Computed values

| compound | system | theory | remark | result |
|---|---|---|---|---|
| a parallel bilayer of WSi2N4 in AbBcBbA BcCaCcB stacking | under a vertical pressure of 1 GPa, sites lettered from the bottom, anions in capitals | LDA | not checked against measurements | VBM relative to the vacuum level above -5.124 eV; conduction band edge with respect to the vacuum level above the slab -3.271 eV |
| a bilayer of PtSSe (Se-Pt-S from the bottom) on PtSSe (S-Pt-Se from the bottom) in AbC BcA stacking | sites lettered from the bottom, anions in capitals | optB86b-vdW | not checked against measurements | VBM relative to the vacuum level above -6.262 eV; conduction band edge with respect to the vacuum level above the slab -5.209 eV |
| a parallel bilayer of CdI2-type ZnBr2 on HfSe2 in AbC AbC stacking | sites lettered from the bottom, anions in capitals, strained to a common lattice | LDA | not checked against measurements | VBM relative to the vacuum level above -5.417 eV; conduction band edge with respect to the vacuum level above the slab -5.167 eV |
| AbC BaC-stacked SnSSe on HfSe$_2$, with SnSSe ordered Se-Sn-S from the bottom | stacking written from the bottom layer up, anion sites capitalized, lattice mismatch fully accommodated by strain | rev-vdW-DF2 with spin-orbit coupling | not checked against measurements | Γ-point valence band edge referenced to the upper vacuum level -5.914 eV; projected weight of the highest-energy valence band state on layer 1 from the bottom 99 %; projected weight of the highest-energy valence band state on layer 2 from the bottom 1 %; energy of the conduction band bottom at M with the top-side vacuum level set to zero -5.711 eV; layer-projected weight of the conduction band minimum (CBM) on layer 1 from the bottom 50 %; layer-projected weight of the conduction band minimum (CBM) on layer 2 from the bottom 50 % |
| HfSSe on HfS$_2$ with the S plane at the interface (S-Hf-Se upward), AbC AbC stacking | stacking written from the bottom layer up, anion sites capitalized, lattice mismatch fully accommodated by strain | rev-vdW-DF2 | not checked against measurements | VBM relative to the vacuum level above -5.839 eV; conduction band edge with respect to the vacuum level above the slab -5.326 eV |
| a bilayer of GaSe-type GaInS2 (S-In-Ga-S from the bottom) on PtSe2 in AbC AccA stacking | sites lettered from the bottom, anions in capitals, strained to a common lattice | LDA | not checked against measurements | VBM relative to the vacuum level above -5.240 eV; conduction band edge with respect to the vacuum level above the slab -4.198 eV |
| bilayer of GaSe-type GaInSe2 (Se-Ga-In-Se from the bottom) on ZrSe2 in AbC BccB stacking | stacking written from the bottom layer up, anion sites capitalized, lattice mismatch fully accommodated by strain | r2SCAN+rVV10 | not checked against measurements | vacuum-aligned VBM (upper-side vacuum as zero, at 0.18 of the Γ-to-K path) -6.252 eV; projected weight of the highest-energy valence band state on layer 1 from the bottom 19 %; projected weight of the highest-energy valence band state on layer 2 from the bottom 81 %; energy of the conduction band bottom at M with the top-side vacuum level set to zero -5.407 eV; layer-projected weight of the conduction band minimum (CBM) on layer 1 from the bottom 99 %; layer-projected weight of the conduction band minimum (CBM) on layer 2 from the bottom 1 % |
| polar α-In$_2$Se$_3$-type monolayer Ga$_2$Te$_3$ covered with a monolayer of PtS$_2$ | (2×2)/(√3×√3)R30° supercell, polar layer strained to match, polarization pointing toward PtS$_2$ on its tetrahedral side | HSE06 on r2SCAN+rVV10 geometries | not checked against measurements | valence band maximum relative to the vacuum above (at 0.47 of the way from Γ to K in the supercell's folded zone) -4.721 eV; projected weight of the highest-energy valence band state on layer 1 from the bottom 100 %; projected weight of the highest-energy valence band state on layer 2 from the bottom 0.00 %; CBM relative to the vacuum level above, at M of the folded supercell Brillouin zone -4.352 eV; layer-projected weight of the conduction band minimum (CBM) on layer 1 from the bottom 3 %; layer-projected weight of the conduction band minimum (CBM) on layer 2 from the bottom 97 % |
| an antiparallel bilayer of MgBr2 on HfSe2 in AbC AcB stacking | sites lettered from the bottom, anions in capitals, strained to a common lattice | rev-vdW-DF2 | not checked against measurements | VBM relative to the vacuum level above -5.632 eV; conduction band edge with respect to the vacuum level above the slab -5.017 eV |
| single CuInP$_2$S$_6$-type layer of CuInP$_2$Se$_6$ | -2% equibiaxial strain, geometry optimization from a polar initial guess, dipole moment upward | PBEsol with spin-orbit coupling | not checked against measurements; another form is lower than the polar one | Γ-point valence band edge referenced to the upper vacuum level -5.101 eV; conduction band minimum at Γ relative to the top vacuum level -4.134 eV |
| 4L GaS (AbbA/BaaB/AccA/CaaC) | stacking listed bottom to top, anions in uppercase | rev-vdW-DF2 with spin-orbit coupling | not checked against measurements | vacuum-aligned VBM (upper-side vacuum as zero, at 0.10 of the Γ-to-K path) -5.933 eV; projected weight of the highest-energy valence band state on layer 1 from the bottom 13 %; projected weight of the highest-energy valence band state on layer 2 from the bottom 36 %; projected weight of the highest-energy valence band state on layer 3 from the bottom 38 %; projected weight of the highest-energy valence band state on layer 4 from the bottom 14 %; conduction band minimum at Γ relative to the top vacuum level -4.179 eV |
| an antiparallel bilayer of CdI2-type CaBr2 in AbC AcB stacking | sites lettered from the bottom, anions in capitals | r2SCAN+rVV10 | not checked against measurements | vacuum-aligned VBM (upper-side vacuum as zero, at 0.20 of the Γ-to-K path) -7.826 eV; projected weight of the highest-energy valence band state on layer 1 from the bottom 46 %; projected weight of the highest-energy valence band state on layer 2 from the bottom 54 %; energy of the conduction band bottom at M with the top-side vacuum level set to zero -2.537 eV; layer-projected weight of the conduction band minimum (CBM) on layer 1 from the bottom 71 %; layer-projected weight of the conduction band minimum (CBM) on layer 2 from the bottom 29 % |
| single CuInP$_2$S$_6$-type layer of AgInP$_2$Se$_6$ | polarization down, relaxed from polar initial positions | PBEsol with spin-orbit coupling | not checked against measurements; it has no polar well | E$_v$(K) vs. top-surface vacuum level -5.251 eV; conduction band minimum at Γ relative to the top vacuum level -4.373 eV |
| AbC BaC-stacked HfSSe on HfSe$_2$, with HfSSe ordered Se-Hf-S from the bottom | stacking written from the bottom layer up, anion sites capitalized, lattice mismatch fully accommodated by strain | r2SCAN+rVV10 | not checked against measurements | Γ-point valence band edge referenced to the upper vacuum level -5.807 eV; projected weight of the highest-energy valence band state on layer 1 from the bottom 99 %; projected weight of the highest-energy valence band state on layer 2 from the bottom 1 %; energy of the conduction band bottom at M with the top-side vacuum level set to zero -4.997 eV; layer-projected weight of the conduction band minimum (CBM) on layer 1 from the bottom 96 %; layer-projected weight of the conduction band minimum (CBM) on layer 2 from the bottom 4 % |
| AbC BaC-stacked ZrSSe on HfSe$_2$, with ZrSSe ordered Se-Zr-S from the bottom | stacking written from the bottom layer up, anion sites capitalized, lattice mismatch fully accommodated by strain | optB86b-vdW | not checked against measurements | VBM relative to the vacuum level above -5.672 eV; conduction band edge with respect to the vacuum level above the slab -5.299 eV |
| bilayer of GaSe-type Ga2SSe (S-Ga-Ga-Se from the bottom) on PtSe2 in AbC BccB stacking | stacking written from the bottom layer up, anion sites capitalized, lattice mismatch fully accommodated by strain | LDA | not checked against measurements | VBM relative to the vacuum level above -5.413 eV; conduction band edge with respect to the vacuum level above the slab -4.198 eV |